[DD-PBE0 on HSE06 geometries] α-Al2O3, N at the O position next to N at the O position, charge +1, spin 1/2, about C1 symmetry, nucleus: Al with 4 O at 1.76 to 2.22 Å and 2 N at 1.86 to 2.05 Å, 2.05 Å from the atom with the most spin (remark: the sign means little, as η is near 1): ²⁷Al quadrupolar coupling constant = 8.45 MHz